Simulation summary

| crystal | system | functional | remark | result |
|---|---|---|---|---|
| gaseous RuO4 | 10 Pa in 100 Pa of N2 | unimolecular rate theory on CCSD(T)//PBE0-D3(BJ) | the same calculation in ωB97M-V missed its lab check on main-group rates; faster routes may be missing; the fastest channel needs a change of spin, so may be far slower | log10 of an upper bound on the total one-step unimolecular decomposition rate in s⁻¹ at 100 °C -35.6; log10 of an upper bound on the total one-step unimolecular decomposition rate in s⁻¹ at 200 °C -25.0; log10 of an upper bound on the total one-step unimolecular decomposition rate in s⁻¹ at 300 °C -18.3; log10 of an upper bound on the total one-step unimolecular decomposition rate in s⁻¹ at 400 °C -13.6 |
| gaseous cyclo[CH2CHCHCH2CHCHCHCH] | partial pressure 10 Pa in 100 Pa of N2 | unimolecular rate theory on ωB97M(2)//PBE0-D3(BJ) | the same calculation in ωB97M-V missed its lab check on main-group rates; faster routes may be missing | log10 of an upper bound on the total one-step unimolecular decomposition rate in s⁻¹ at 100 °C -27.5; log10 of an upper bound on the total one-step unimolecular decomposition rate in s⁻¹ at 200 °C -18.1; log10 of an upper bound on the total one-step unimolecular decomposition rate in s⁻¹ at 300 °C -12.0; log10 of an upper bound on the total one-step unimolecular decomposition rate in s⁻¹ at 400 °C -7.6; lower-limit temperature for total one-step unimolecular decomposition at 0.01 s⁻¹ 600 °C |
| gaseous TiCl3 | partial pressure 10 Pa in 100 Pa of N2 | unimolecular rate theory on PBE0-D3(BJ) | the same calculation in ωB97M-V missed its lab check on main-group rates | log10 of an upper bound on the total one-step unimolecular decomposition rate in s⁻¹ at 100 °C -45.8; log10 of an upper bound on the total one-step unimolecular decomposition rate in s⁻¹ at 200 °C -33.4; log10 of an upper bound on the total one-step unimolecular decomposition rate in s⁻¹ at 300 °C -25.4; log10 of an upper bound on the total one-step unimolecular decomposition rate in s⁻¹ at 400 °C -19.9 |
| gaseous C2H6 | partial pressure 10 Pa in 100 Pa of N2 | unimolecular rate theory on ωB97M(2)//PBE0-D3(BJ) | the same calculation in ωB97M-V missed its lab check on main-group rates; faster routes may be missing | log10 of an upper bound on the total one-step unimolecular decomposition rate in s⁻¹ at 100 °C -35.8; log10 of an upper bound on the total one-step unimolecular decomposition rate in s⁻¹ at 200 °C -24.8; log10 of an upper bound on the total one-step unimolecular decomposition rate in s⁻¹ at 300 °C -17.6; log10 of an upper bound on the total one-step unimolecular decomposition rate in s⁻¹ at 400 °C -12.7 |
| gaseous TaBr4 | partial pressure 10 Pa in 100 Pa of N2 | unimolecular rate theory on r2SCAN-D4//PBE0-D3(BJ) | the same calculation in ωB97M-V missed its lab check on main-group rates; a ground state's spin is unsure | log10 of an upper bound on the total one-step unimolecular decomposition rate in s⁻¹ at 100 °C -35.3; log10 of an upper bound on the total one-step unimolecular decomposition rate in s⁻¹ at 200 °C -24.4; log10 of an upper bound on the total one-step unimolecular decomposition rate in s⁻¹ at 300 °C -17.5; log10 of an upper bound on the total one-step unimolecular decomposition rate in s⁻¹ at 400 °C -12.8 |
| gaseous SiH3N(C(CH3)(NCH(CH3)2))(CH(CH3)2) | partial pressure 10 Pa in 100 Pa of N2 | unimolecular rate theory on ωB97M-V//PBE0-D3(BJ) | this method missed its lab check on main-group rates; faster routes may be missing | log10 of an upper bound on the total one-step unimolecular decomposition rate in s⁻¹ at 100 °C -17.8; log10 of an upper bound on the total one-step unimolecular decomposition rate in s⁻¹ at 200 °C -10.1; log10 of an upper bound on the total one-step unimolecular decomposition rate in s⁻¹ at 300 °C -5.0; log10 of an upper bound on the total one-step unimolecular decomposition rate in s⁻¹ at 400 °C -1.5; lower-limit temperature for total one-step unimolecular decomposition at 0.01 s⁻¹ 380 °C |
| gaseous Si(CH3)3(N(C(CH3)(NCH(CH3)2))(CH(CH3)2)) | partial pressure 10 Pa in 100 Pa of N2 | unimolecular rate theory on ωB97M(2)//PBE0-D3(BJ) | the same calculation in ωB97M-V missed its lab check on main-group rates; faster routes may be missing | log10 of an upper bound on the total one-step unimolecular decomposition rate in s⁻¹ at 100 °C -21.0; log10 of an upper bound on the total one-step unimolecular decomposition rate in s⁻¹ at 200 °C -13.7; log10 of an upper bound on the total one-step unimolecular decomposition rate in s⁻¹ at 300 °C -8.3; log10 of an upper bound on the total one-step unimolecular decomposition rate in s⁻¹ at 400 °C -4.0; lower-limit temperature for total one-step unimolecular decomposition at 0.01 s⁻¹ 460 °C |
| gaseous CH3CCC(CH3)O | partial pressure 10 Pa in 100 Pa of N2 | unimolecular rate theory on ωB97M(2)//PBE0-D3(BJ) | the same calculation in ωB97M-V missed its lab check on main-group rates; faster routes may be missing | log10 of an upper bound on the total one-step unimolecular decomposition rate in s⁻¹ at 100 °C -32.8; log10 of an upper bound on the total one-step unimolecular decomposition rate in s⁻¹ at 200 °C -21.9; log10 of an upper bound on the total one-step unimolecular decomposition rate in s⁻¹ at 300 °C -14.8; log10 of an upper bound on the total one-step unimolecular decomposition rate in s⁻¹ at 400 °C -9.9; lower-limit temperature for total one-step unimolecular decomposition at 0.01 s⁻¹ 655 °C |
| gaseous CH3CH(CH3)CH2CH(CH3)CH3 | partial pressure 10 Pa in 100 Pa of N2 | unimolecular rate theory on ωB97M-V//PBE0-D3(BJ) | this method missed its lab check on main-group rates | log10 of an upper bound on the total one-step unimolecular decomposition rate in s⁻¹ at 100 °C -29.3; log10 of an upper bound on the total one-step unimolecular decomposition rate in s⁻¹ at 200 °C -18.6; log10 of an upper bound on the total one-step unimolecular decomposition rate in s⁻¹ at 300 °C -11.6; log10 of an upper bound on the total one-step unimolecular decomposition rate in s⁻¹ at 400 °C -6.7; lower-limit temperature for total one-step unimolecular decomposition at 0.01 s⁻¹ 535 °C |
| gaseous Rh(hfac)(CO)2 | 10 Pa in 100 Pa of N2, hfac: hexafluoroacetylacetonate | unimolecular rate theory on CCSD(T)//PBE0-D3(BJ) | the same calculation in ωB97M-V missed its lab check on main-group rates | log10 of an upper bound on the total one-step unimolecular decomposition rate in s⁻¹ at 100 °C -12.4; log10 of an upper bound on the total one-step unimolecular decomposition rate in s⁻¹ at 200 °C -5.9; log10 of an upper bound on the total one-step unimolecular decomposition rate in s⁻¹ at 300 °C -1.6; log10 of an upper bound on the total one-step unimolecular decomposition rate in s⁻¹ at 400 °C 1.3; lower-limit temperature for total one-step unimolecular decomposition at 0.01 s⁻¹ 290 °C |
| gaseous Si(CH3)3(OC(CF3)(CHC(CF3)(O))) | partial pressure 10 Pa in 100 Pa of N2 | unimolecular rate theory on PBE0-D3(BJ) | the same calculation in ωB97M-V missed its lab check on main-group rates; faster routes may be missing | log10 of an upper bound on the total one-step unimolecular decomposition rate in s⁻¹ at 100 °C -1.8; log10 of an upper bound on the total one-step unimolecular decomposition rate in s⁻¹ at 200 °C 2.2; log10 of an upper bound on the total one-step unimolecular decomposition rate in s⁻¹ at 300 °C 4.9; log10 of an upper bound on the total one-step unimolecular decomposition rate in s⁻¹ at 400 °C 6.5; lower-limit temperature for total one-step unimolecular decomposition at 0.01 s⁻¹ 95 °C |
| gaseous SiI3N(C(CH3)(NCH(CH3)2))(CH(CH3)2) | partial pressure 10 Pa in 100 Pa of N2 | unimolecular rate theory on ωB97M(2)//PBE0-D3(BJ) | the same calculation in ωB97M-V missed its lab check on main-group rates; faster routes may be missing | log10 of an upper bound on the total one-step unimolecular decomposition rate in s⁻¹ at 100 °C -17.2; log10 of an upper bound on the total one-step unimolecular decomposition rate in s⁻¹ at 200 °C -10.6; log10 of an upper bound on the total one-step unimolecular decomposition rate in s⁻¹ at 300 °C -6.0; log10 of an upper bound on the total one-step unimolecular decomposition rate in s⁻¹ at 400 °C -2.7; lower-limit temperature for total one-step unimolecular decomposition at 0.01 s⁻¹ 425 °C |
| gaseous IrI3 | 10 Pa in 100 Pa of N2 | unimolecular rate theory on PBE0-D3(BJ) | the same calculation in ωB97M-V missed its lab check on main-group rates; a ground state's spin is unsure; spin-orbit coupling is treated only roughly | log10 of an upper bound on the total one-step unimolecular decomposition rate in s⁻¹ at 100 °C -10.6; log10 of an upper bound on the total one-step unimolecular decomposition rate in s⁻¹ at 200 °C -6.1; log10 of an upper bound on the total one-step unimolecular decomposition rate in s⁻¹ at 300 °C -3.2; log10 of an upper bound on the total one-step unimolecular decomposition rate in s⁻¹ at 400 °C -1.2; lower-limit temperature for total one-step unimolecular decomposition at 0.01 s⁻¹ 355 °C |
| gaseous MeCpH | 10 Pa in 100 Pa of N2, MeCpH: 1-methylcyclopentadiene | unimolecular rate theory on r2SCAN-D4//PBE0-D3(BJ) | the same calculation in ωB97M-V missed its lab check on main-group rates; faster routes may be missing | log10 of an upper bound on the total one-step unimolecular decomposition rate in s⁻¹ at 100 °C -27.1; log10 of an upper bound on the total one-step unimolecular decomposition rate in s⁻¹ at 200 °C -17.7; log10 of an upper bound on the total one-step unimolecular decomposition rate in s⁻¹ at 300 °C -11.6; log10 of an upper bound on the total one-step unimolecular decomposition rate in s⁻¹ at 400 °C -7.3; lower-limit temperature for total one-step unimolecular decomposition at 0.01 s⁻¹ 585 °C |
| gaseous CoCp(CO)2 | partial pressure 10 Pa in 100 Pa of N2 | unimolecular rate theory on r2SCAN-D4//PBE0-D3(BJ) | the same calculation in ωB97M-V missed its lab check on main-group rates; the fastest channel needs a change of spin, so may be far slower | log10 of an upper bound on the total one-step unimolecular decomposition rate in s⁻¹ at 100 °C -8.3; log10 of an upper bound on the total one-step unimolecular decomposition rate in s⁻¹ at 200 °C -2.6; log10 of an upper bound on the total one-step unimolecular decomposition rate in s⁻¹ at 300 °C 1.0; log10 of an upper bound on the total one-step unimolecular decomposition rate in s⁻¹ at 400 °C 3.4; lower-limit temperature for total one-step unimolecular decomposition at 0.01 s⁻¹ 215 °C |
| gaseous SiBrCl3 | partial pressure 10 Pa in 100 Pa of N2 | unimolecular rate theory on ωB97M(2)//PBE0-D3(BJ) | the same calculation in ωB97M-V missed its lab check on main-group rates | log10 of an upper bound on the total one-step unimolecular decomposition rate in s⁻¹ at 100 °C -37.1; log10 of an upper bound on the total one-step unimolecular decomposition rate in s⁻¹ at 200 °C -25.9; log10 of an upper bound on the total one-step unimolecular decomposition rate in s⁻¹ at 300 °C -18.8; log10 of an upper bound on the total one-step unimolecular decomposition rate in s⁻¹ at 400 °C -14.0 |
| gaseous CH3Cl | partial pressure 10 Pa in 100 Pa of N2 | unimolecular rate theory on r2SCAN-D4//PBE0-D3(BJ) | the same calculation in ωB97M-V missed its lab check on main-group rates | log10 of an upper bound on the total one-step unimolecular decomposition rate in s⁻¹ at 100 °C -33.6; log10 of an upper bound on the total one-step unimolecular decomposition rate in s⁻¹ at 200 °C -23.9; log10 of an upper bound on the total one-step unimolecular decomposition rate in s⁻¹ at 300 °C -17.6; log10 of an upper bound on the total one-step unimolecular decomposition rate in s⁻¹ at 400 °C -13.2 |
| gaseous ZnI2 | partial pressure 10 Pa in 100 Pa of N2 | unimolecular rate theory on PBE0-D3(BJ) | the same calculation in ωB97M-V missed its lab check on main-group rates | log10 of an upper bound on the total one-step unimolecular decomposition rate in s⁻¹ at 100 °C -30.7; log10 of an upper bound on the total one-step unimolecular decomposition rate in s⁻¹ at 200 °C -22.0; log10 of an upper bound on the total one-step unimolecular decomposition rate in s⁻¹ at 300 °C -16.4; log10 of an upper bound on the total one-step unimolecular decomposition rate in s⁻¹ at 400 °C -12.5 |
| gaseous CF2CCHC(CF2)OH | 10 Pa in 100 Pa of N2 | unimolecular rate theory on r2SCAN-D4//PBE0-D3(BJ) | the same calculation in ωB97M-V missed its lab check on main-group rates; faster routes may be missing | log10 of an upper bound on the total one-step unimolecular decomposition rate in s⁻¹ at 100 °C -28.0; log10 of an upper bound on the total one-step unimolecular decomposition rate in s⁻¹ at 200 °C -18.5; log10 of an upper bound on the total one-step unimolecular decomposition rate in s⁻¹ at 300 °C -12.4; log10 of an upper bound on the total one-step unimolecular decomposition rate in s⁻¹ at 400 °C -8.0; lower-limit temperature for total one-step unimolecular decomposition at 0.01 s⁻¹ 610 °C |
| gaseous Pt(CH3)2(CO)2 | partial pressure 10 Pa in 100 Pa of N2 | unimolecular rate theory on PBE0-D3(BJ) | the same calculation in ωB97M-V missed its lab check on main-group rates | log10 of an upper bound on the total one-step unimolecular decomposition rate in s⁻¹ at 100 °C -3.3; log10 of an upper bound on the total one-step unimolecular decomposition rate in s⁻¹ at 200 °C 1.0; log10 of an upper bound on the total one-step unimolecular decomposition rate in s⁻¹ at 300 °C 3.3; log10 of an upper bound on the total one-step unimolecular decomposition rate in s⁻¹ at 400 °C 4.6; lower-limit temperature for total one-step unimolecular decomposition at 0.01 s⁻¹ 125 °C |
| gaseous WF3 | partial pressure 10 Pa in 100 Pa of N2 | unimolecular rate theory on CCSD(T)//PBE0-D3(BJ) | the same calculation in ωB97M-V missed its lab check on main-group rates; spin-orbit coupling is treated only roughly; a ground state's spin is unsure | log10 of an upper bound on the total one-step unimolecular decomposition rate in s⁻¹ at 100 °C -57.9; log10 of an upper bound on the total one-step unimolecular decomposition rate in s⁻¹ at 200 °C -42.9; log10 of an upper bound on the total one-step unimolecular decomposition rate in s⁻¹ at 300 °C -33.2; log10 of an upper bound on the total one-step unimolecular decomposition rate in s⁻¹ at 400 °C -26.4 |
| gaseous HfI4 | partial pressure 10 Pa in 100 Pa of N2 | unimolecular rate theory on ωB97M-V//PBE0-D3(BJ) | this method missed its lab check on main-group rates | log10 of an upper bound on the total one-step unimolecular decomposition rate in s⁻¹ at 100 °C -29.7; log10 of an upper bound on the total one-step unimolecular decomposition rate in s⁻¹ at 200 °C -20.1; log10 of an upper bound on the total one-step unimolecular decomposition rate in s⁻¹ at 300 °C -14.1; log10 of an upper bound on the total one-step unimolecular decomposition rate in s⁻¹ at 400 °C -10.0; lower-limit temperature for total one-step unimolecular decomposition at 0.01 s⁻¹ 785 °C |
| gaseous HfF4 | partial pressure 10 Pa in 100 Pa of N2 | unimolecular rate theory on PBE0-D3(BJ) | the same calculation in ωB97M-V missed its lab check on main-group rates; faster routes may be missing | log10 of an upper bound on the total one-step unimolecular decomposition rate in s⁻¹ at 100 °C -73.4; log10 of an upper bound on the total one-step unimolecular decomposition rate in s⁻¹ at 200 °C -54.0; log10 of an upper bound on the total one-step unimolecular decomposition rate in s⁻¹ at 300 °C -41.6; log10 of an upper bound on the total one-step unimolecular decomposition rate in s⁻¹ at 400 °C -33.0 |
| gaseous cyclo[C(CH2CH3)CH2CH2CHCHCH] | 10 Pa in 100 Pa of N2 | unimolecular rate theory on PBE0-D3(BJ) | the same calculation in ωB97M-V missed its lab check on main-group rates; faster routes may be missing | log10 of an upper bound on the total one-step unimolecular decomposition rate in s⁻¹ at 100 °C -19.4; log10 of an upper bound on the total one-step unimolecular decomposition rate in s⁻¹ at 200 °C -11.3; log10 of an upper bound on the total one-step unimolecular decomposition rate in s⁻¹ at 300 °C -6.0; log10 of an upper bound on the total one-step unimolecular decomposition rate in s⁻¹ at 400 °C -2.3; lower-limit temperature for total one-step unimolecular decomposition at 0.01 s⁻¹ 410 °C |